## gallium arsenide in No. 216, ordered alloy with S on 1 of 8 As sites, neutral Ga8As7S supercell, space group F-43m, uniaxial tension along [111], all other stress components relaxed
r2SCAN results
length of the most stretched Ga–S bond at 11.2% tensile strain: 3.025 Å
length of the most stretched Ga–S bond at 11.9% tensile strain: 3.078 Å
length of the most stretched Ga–S bond at 12.5% tensile strain: 3.248 Å
length of the most stretched Ga–S bond at 15% tensile strain: 3.750 Å